[PBEsol] GaBN2 in P-4m2 (remark: doubtful: the cell and its end members may not have kept one structure): ΔE_mix vs. F-43m GaN and F-43m BN = 327.5 meV/atom